1. HfTaTi2N4 (Pmm2): r²SCAN electron-phonon coupling constant λ 0.576, electrons' mean free path at 300 K 4.303 nm
2. Lu2CuAl3 (Cm, monoclinic): r²SCAN electron-phonon coupling constant λ 0.430, electrons' mean free path at 300 K 5.207 nm
3. SrCaPdGa (Amm2): r²SCAN electron-phonon coupling constant λ 0.334, electrons' mean free path at 300 K 7.675 nm
4. WNi3 (Pm-3n): r²SCAN (remark: doubtful) electron-phonon coupling constant λ 0.183, electrons' mean free path at 300 K 22.73 nm
5. W3VC4 (Pmm2, orthorhombic): r²SCAN electron-phonon coupling constant λ 0.417, electrons' mean free path at 300 K 5.914 nm
6. MAX-phase V2CGe, +1.12% shear strain between [1-100] and [11-20]: r²SCAN electron-phonon coupling constant λ 0.484, electrons' mean free path at 300 K 4.561 nm
7. ScTi2B4 (Immm, orthorhombic): GGA-PBEsol electron-phonon coupling constant λ 0.285, electrons' mean free path at 300 K 7.828 nm
8. MoGe (P213): r²SCAN (remark: doubtful) electron-phonon coupling constant λ 1.198, electrons' mean free path at 300 K 1.271 nm
9. RhPt (Pmmn, orthorhombic): r²SCAN electron-phonon coupling constant λ 0.517, electrons' mean free path at 300 K 4.824 nm
10. W3Ti (Pm-3n, cubic): r²SCAN electron-phonon coupling constant λ 0.790, electrons' mean free path at 300 K 1.855 nm
11. Ta2V2CN (Pm): r²SCAN electron-phonon coupling constant λ 0.434, electrons' mean free path at 300 K 5.230 nm
12. MgAgPdAu (Pmmm, orthorhombic): r²SCAN electron-phonon coupling constant λ 0.121, electrons' mean free path at 300 K 40.30 nm
13. Ag2PtCu2Al3 (Cmm2, orthorhombic), on the lattice of Ir2PtCu2Al3: GGA-PBEsol electron-phonon coupling constant λ 0.341, electrons' mean free path at 300 K 12.19 nm
14. Y3ZrN4 (Cmmm, orthorhombic): r²SCAN electron-phonon coupling constant λ 0.341, electrons' mean free path at 300 K 12.22 nm
15. Ta3MoGeP3 (Amm2, orthorhombic): r²SCAN electron-phonon coupling constant λ 0.183, electrons' mean free path at 300 K 10.21 nm
16. Y2PdNiAl4 (Amm2, orthorhombic), on the lattice of Y2PdAuAl4: GGA-PBEsol electron-phonon coupling constant λ 0.411, electrons' mean free path at 300 K 5.628 nm
17. MnP-type NiSi (Pnma), +2.25% uniaxial strain along [010], other dimensions held: r²SCAN electron-phonon coupling constant λ 0.211, electrons' mean free path at 300 K 15.14 nm
18. Ru7Al (Fm-3m): GGA-PBEsol electron-phonon coupling constant λ 0.836, electrons' mean free path at 300 K 3.336 nm
19. Zr2CO (Pmma): r²SCAN electron-phonon coupling constant λ 0.466, electrons' mean free path at 300 K 6.158 nm
20. Sc3SnC (Pm-3m, cubic): r²SCAN electron-phonon coupling constant λ 0.192, electrons' mean free path at 300 K 7.955 nm
21. SrAgZn2In (Imm2): r²SCAN electron-phonon coupling constant λ 0.567, electrons' mean free path at 300 K 6.701 nm
22. HfGe (Cmcm, orthorhombic): r²SCAN electron-phonon coupling constant λ 0.323, electrons' mean free path at 300 K 8.559 nm
23. CuIr3 (Cmmm, orthorhombic): r²SCAN electron-phonon coupling constant λ 0.902, electrons' mean free path at 300 K 2.676 nm
24. TiVMoPt (F-43m, cubic): r²SCAN electron-phonon coupling constant λ 0.587, electrons' mean free path at 300 K 2.244 nm